Simulation summary

L12 PdCu3, Fe on the Cu site (FeCu), site fraction 1/24 by DFT-PBEsol => substitution energy E_sub 0.43 eV
ordered SnS1.2Se0.8 (space group P3m1), neutral Sn vacancy (VSn) (site 1 of 5), 45-atom cell, μi = μi(pure element) by rVV10 => defect formation enthalpy ΔHf 4.01 eV
Ba3SeF3 (space group R-3), Sb on the Se site (SbSe), site fraction 1/4 by DFT-r2SCAN => calculated largest Eg near the Fermi energy 0.401 eV, calculated electronic gap between occupied and empty levels 0.000 eV
YTaN2O (110) surface (space group Pmc2_1), 6.3 Å slab by optB86b-vdW => VBM depth below vacuum 6.22 eV
NaMoTl2F6 (space group Fm-3m), Zn on the Tl site (ZnTl), site fraction 1/8 by optB88-vdW => total spin magnetic moment of the cell 11 μ_B, largest atomic spin magnetic moment 2.164 μ_B
CaBiO3 (space group R-3) by DFT-r2SCAN => Hill shear modulus 55.87 GPa, isotropic Young's modulus in the Voigt–Reuss–Hill (VRH) scheme 144.3 GPa, elastic stiffness coefficient c11 217.1 GPa, elastic stiffness coefficient c12 99.83 GPa, elastic stiffness coefficient c13 71.99 GPa, elastic stiffness coefficient c33 145.6 GPa
SrRhCoO6 (space group P312), neutral O vacancy (VO), 27-atom cell, μi = μi(pure element) by r2SCAN-L (remark: doubtful: it includes the strain energy of another functional's geometry) => defect formation enthalpy ΔHf 1.46 eV
FeIr3 (space group Pm-3m), Mn on the Fe site (MnFe), site fraction 1/8 by DFT-PBEsol (remark: doubtful: the cells may be in different spin or electronic states, so their differences needn't come from the stated change) => N(E) within ~0.4 eV of EF 1.148 states/eV per atom, spin polarisation near the Fermi level 8.86 %, total spin magnetic moment of the cell 8.008 μ_B, largest atomic spin magnetic moment 2.493 μ_B
La3Mn2N5 (space group Immm), (010) surface, 3.7 Å film by HSE12s (remark: not the ground state) => largest atomic spin magnetic moment 3.296 μ_B
Zr5Al3 (101) surface (space group I4/mcm), 12.0 Å slab by DFT-HSE06 => N(E) within ~0.2 eV of EF 0.822 states/eV per atom
LaMo11Ir4 (space group Immm), close pair by DFT-PBEsol (remark: doubtful: the cell's symmetry or starting geometry may have kept it from a lower structure) => N(E) within ~0.4 eV of EF 1.128 states/eV per atom, pair interaction energy (negative = attractive) -0.698 eV
YZrB4 (space group P6/mmm) by DFT-r2SCAN => N(E) within ~0.2 eV of EF 0.223 states/eV per atom
Pd2Ni2AgIn5 (space group P3m1), neutral Ni vacancy (VNi) (site 2 of 2), 30-atom cell, μi = μi(pure element) by r2SCAN+rVV10 => defect formation enthalpy ΔHf 0.40 eV
MnCuGa (space group P-62m) by PET-OMat-S (machine-learned potential) => bulk modulus 100 GPa
NiAl7 (space group Fm-3m), Zn substituting for Al (next to 12 Al), 1 in 28 by DFT-PBEsol => substitution energy E_sub 0.18 eV
strontium stannate (110) surface (space group Cmcm), 9.2 Å slab by HISS => E_vac − E_CBM 2.33 eV
SnSi2Ge3 (space group Cmc21), (110) surface, 7.9 Å film, hydrogen-capped by DFT-r2SCAN => distance between the slab's top and bottom atomic planes, not counting H 6.836 Å, shortest distance between non-H atoms 2.378 Å
YTaN2 (10-10) surface (space group R-3m), 3.7 Å slab by BLYP (remark: doubtful: it includes the strain energy of another functional's geometry) => surface energy σ 1.62 J/m²
Pd3Ag4 (space group Immm) by BEEF-vdW => volume per atom 17.2 Å^3/atom
CsRbK2Pt2Te4 (space group C2) by PET-OMat-S (machine-learned potential) => formation energy per atom -0.82 eV per atom
CrSnO4 (100) surface (space group I-4m2), 7.6 Å slab by BEEF-vdW (remark: doubtful: it includes the strain energy of another functional's geometry) => surface energy σ 0.67 J/m²
Sc6CN2 (100) surface (space group C2/m), 6.9 Å slab by DFT-r2SCAN => mean nearest-neighbour distance 2.198 Å, slab thickness between the outermost nuclei 4.638 Å, minimum atomic pair distance r_min 2.161 Å
MnIr3 (space group I4/mmm), neutral Ir vacancy (VIr) (site 2 of 2), 32-atom supercell by PBEsol+DMFT => largest paramagnetic-state d-shell local moment at long times 2.989 μ_B, maximum equal-time d-shell moment 3.320 μ_B
Ca3S5O (space group Imm2) by MACE-MPA-0 (machine-learned potential) => Hill shear modulus 13.95 GPa, isotropic Young's modulus in the Voigt–Reuss–Hill (VRH) scheme 37.79 GPa, ω_max(Γ) of the simulation cell 706.3 cm⁻¹, Voigt-Reuss-Hill Poisson ratio ν_VRH 0.355, polycrystalline longitudinal elastic wave velocity vl 5.102 km s⁻¹, transverse acoustic velocity vT in polycrystalline form 2.418 km s⁻¹